First-principles data

Q: What does r²SCAN+rVV10 give for a parallel-plate capacitor of wurtzite-type Al₀.₆₇Sc₀.₃₃N(0001) with both Mo(110) plates grounded (8 cation planes thick, ordered alloy with zigzag chains of the rarer cation, bcc Mo strained to fit the film, single domain, with Ga in place of all the outermost cations at its top interface, polarized toward the top interface, planes counted from the interface that the polarization points away from) (remark: not checked against measurements)?
A: The average atoms-in-molecules (AIM) charge per cation in cation layer 7 is 2.24 e and the average atoms-in-molecules (AIM) charge per cation in cation layer 8 is 1.14 e.

Task: estimate the r²SCAN+rVV10 result for a shorted metal-ferroelectric-metal structure of Pca2_1 Hf₀.₅Zr₀.₅O₂(001) with N-terminated TiN(111) as top and bottom electrodes (8 cation planes thick, ordered alloy, rock-salt TiN strained to fit the film, abrupt single-domain model, polarization counted from cubic fluorite, with 1/2 O added and 1/2 H added for each outermost cation at its top interface, polarized away from the top interface, planes counted from the interface that the polarization points away from) (remark: not checked against measurements; an electrode reconstructed).
Answer: average atoms-in-molecules (AIM) charge per cation in cation layer 7 2.67 e and average atoms-in-molecules (AIM) charge per cation in cation layer 8 2.60 e